DFT results

Q: What does r²SCAN+D3(BJ) give for InTe (indium monotelluride) in P-6m2 (remark: doubtful: it includes the strain energy of another functional's geometry)?
A: The formation energy is -0.45 eV per atom.
Experimentally, InTe (I4/mcm) has a formation enthalpy of -17.2 kcal/mol (298 K).

Q: What does DFT (LDA) give for O6SnSr2Ti in I4/m?
A: The formation energy is -3.25 eV per atom.

Task: estimate the MACE-MPA-0 (machine-learned potential) result for LaNbSe4 in P-4m2 (remark: doubtful).
Answer: formation energy -0.99 eV per atom

Task: estimate the RPBE result for ordered Sn0.25Ge0.75 in P-6m2.
Answer: formation energy 0.05 eV per atom

Task: estimate the DFT (LDA) result for Ge2O3Zn in P4mm.
Answer: formation energy -1.36 eV per atom

Q: What does DFT (LDA) give for C2SiTa in R3m (remark: doubtful: it includes the strain energy of another functional's geometry)?
A: The formation energy is 0.10 eV per atom.

Q: What does PET-MAD-S 1.6+D3(BJ) (machine-learned potential) give for ordered CuGaS1.5Se0.5 in C2?
A: The formation energy is -0.72 eV per atom.

Task: estimate the DFT-PBEsol result for Al4PAs3 in Pmm2.
Answer: formation energy -0.46 eV per atom

Task: estimate the DFT (r2SCAN) result for GeNiPdSi in Pmn21 (remark: doubtful: it includes the strain energy of another functional's geometry).
Answer: formation energy -0.36 eV per atom

Q: What does SevenNet-l3i5 (machine-learned potential) give for CrMoN2 in P4/mmm?
A: The formation energy is -0.25 eV per atom.

Q: What does DFT-PBEsol give for Ru4GeSi3 in R3?
A: The formation energy is -0.60 eV per atom.

Task: estimate the DFT-PBEsol result for PtSiV6 in Pm-3 (remark: doubtful: it includes the strain energy of another functional's geometry).
Answer: formation energy -0.46 eV per atom